First-principles data

- H8N2O8S2 (P21/c): r2SCAN+rVV10 formation energy relative to the convex hull 126 meV per atom, cohesive energy 3.79 eV/atom, density 2.10 g cm⁻³ [experiment: density 1.98 g/cm³]
- NpSe4Tl4 (C2/m): r2SCAN+rVV10 E_form -0.88 eV/atom
- alpha-arsenic: r2SCAN+rVV10 distance between nearest arsenic atoms 2.52 Å
- tungsten thiotetrachloride (P-1): HSE06 hybrid DFT calculated Eg (direct) 2.76 eV, calculated band gap including spin-orbit coupling 2.73 eV
- silver tellurate (C2/m): r2SCAN meta-GGA ρ × λ (worst axis) 436 ×10⁻¹⁶ Ω m²
- AlCuFeS4 (P4122): r2SCAN meta-GGA E_form -0.72 eV/atom
- MnRu3Sc2 (P63/mmc): r2SCAN + spin-orbit coupling MAE/V 0.87 MJ/m³, magnetic anisotropy energy (MAE) 0.52 meV per magnetic atom
- Ca2EuO6Ru (Pc): r2SCAN meta-GGA V/N 12.9 Å³/atom